Computed values

Formula & Space group & Case & Functional & Remark & Result \\
\hline
Cr5Al8 & R3m & Mn substitutional on Cr (next to 3 Al and 9 Cr), substituted fraction x = 1/10 & PBEsol+DMFT & - & maximum dynamically screened moment of a d shell in the paramagnetic state 0.968 μ_B; maximum equal-time d-shell moment 2.220 μ_B \\
Rh & - & slab model of the (0001) surface, thickness ≈ 13 Å, Pd substituted for the outermost Rh & GGA-PBEsol & - & density of states within about 0.2 eV of the Fermi energy 1.741 states/eV per atom \\
Mg4ZnCd3S8 & P1 & - & r²SCAN & - & E_f -1.24 eV per atom \\
Y4AsP2Se & P2/m & S substitutional on Se, substituted fraction x = 1/4 & HSE & - & density of states within about 0.4 eV of the Fermi energy 0.198 states/eV per atom \\
GeSi2 (010) & P2_1/m & 7.8 Å layer with hydrogen surface passivation & GGA-PBEsol & - & surface energy referenced to the bulk and molecular H2 0.214 J/m² \\
Hf2TaSe3Te3 & Cm & neutral Ta on the Hf site (next to 2 Se and 4 Te), periodic cell with 27 atoms & rVV10 & - & density of states within about 0.4 eV of the Fermi energy 0.441 states/eV per atom \\
Ga2SnTe & I-42d & - & WC & doubtful: it includes the strain energy of another functional's geometry & E_f -0.13 eV per atom \\
ordered Cs0.8K0.2Au & P4/mmm & - & PET-MAD-S 1.6+D3(BJ) (machine-learned potential) & - & Hill-averaged shear modulus GH 8.55 GPa; aggregate Young's modulus Y (VRH) 21.32 GPa; C11 20.63 GPa; C12 8.36 GPa; C13 10.99 GPa; C33 25.42 GPa \\